trigonal AlBP2 [P3m1], +1.5% strain along [1-100], no Poisson relaxation by MS1 → total energy per atom referenced to zero strain 2.261 meV per atom, uniaxial tensile stress (negative in compression) 3.052 GPa
tetragonal Mg2AgGaSe4 [I-42m], shear strain of +2.25% between the [100] and [001] directions by GGA-PBEsol → calculated band gap E_g 1.30 eV
Li2RaGeSe4 [I-42m], -0.8% biaxial strain in the (001) plane by r²SCAN → total energy per atom referenced to zero strain 0.703 meV per atom, average of the two in-plane principal stresses (tension taken as positive) -0.525 GPa
monoclinic Rh2As2SeS [P21] by PET-OMAD-S+D3(BJ) (machine-learned potential) → bulk modulus B 155 GPa
hexagonal RbCsIn2Se4 [P-6m2] by GGA-PBEsol (remark: doubtful) → ε_∞ (isotropic average) 6.998, zero-frequency electronic refractive index (directional average) 2.645
ScInS2 [P63/mmc], -3% biaxial strain in the (0001) plane by PET-OMAD-S (machine-learned potential) → wavenumber of the lowest-lying optical phonon at the Brillouin zone centre (negative if imaginary) 39.22 cm-1
tetragonal TiZrCu [I4mm] by MACE-MPA-0 (machine-learned potential) → cell volume per atom 17.4 Å3/atom
rhombohedral ZnCd4S2Se3 [R3m], biaxially strained by -1% in the (0001) plane by r²SCAN → cell volume per atom 25.9 Å3/atom
hexagonal Nb4C2SnS [P-6m2] by TM → cell volume per atom 14.6 Å3/atom
Sc2Se3 [C2/c], on the lattice of Sc2S3 by HSE → calculated smallest valence-to-conduction band gap at the same k-point 1.218 eV [measured: unstrained Sc2Se3 (Fddd): band gap = 2.13 eV]
trigonal MgZn7SSe7 [P3m1] by HSE → calculated smallest valence-to-conduction band gap at the same k-point 2.541 eV
trigonal Y2Pt3CuAl2 [P3m1] by r²SCAN → mass density 9.913 g cm⁻³, average nearest-neighbor distance 2.664 Å, lattice constant a 4.316 Å, lattice parameter c 9.144 Å, average Cu-site bond length (11 nearest neighbors) 2.837 Å
tetragonal Nb3Mn2Pd [P4/mmm] by r²SCAN → cell volume per atom 15.0 Å3/atom
orthorhombic V3TiC4 [Cmmm] by optB86b-vdW → cell volume per atom 9.2 Å3/atom
hexagonal Cd2ZnS3 [P63mc] by Stillinger-Weber (force field) → cell volume per atom 23.0 Å3/atom
Nb2FePtSn2 [I-42d] by r2SCANh → calculated band gap E_g 1.19 eV
Li4BaP2 [R-3m], on the lattice of Li4BaAs2 by RS-DDH → calculated band gap E_g 1.46 eV
rhombohedral SnGe3S2Se2 [R3m] by LDA (remark: doubtful: it includes the strain energy of another functional's geometry) → ΔE_f -0.33 eV per atom
rhombohedral GeBiSe3 [R-3], lattice fixed to that of SiBiSe3 by rev-vdW-DF2 (remark: without LO-TO splitting) → highest phonon wavenumber at q = 0 (without LO–TO splitting) 299 cm-1
MnAl [Pm-3m], -1.6% biaxial strain in the (110) plane by HSE (remark: without LO-TO splitting) → highest phonon wavenumber at q = 0 (without LO–TO splitting) 306 cm-1
orthorhombic ZrVN2 [Pmma] by GGA-PBEsol → wavenumber of the lowest-lying optical phonon at the Brillouin zone centre (negative if imaginary) 139.5 cm-1
tetragonal HgIn2Te4 [P-42m] by r2SCAN+D3(BJ) → ΔE_f -0.38 eV per atom
orthorhombic Ni5AuSn2 [Amm2] by MS-PBEl → calculated band gap E_g 0.00 eV
rhombohedral MgZnS2 [R3m] by PET-OMAD-S+D3(BJ) (machine-learned potential) → ΔE_f -1.17 eV per atom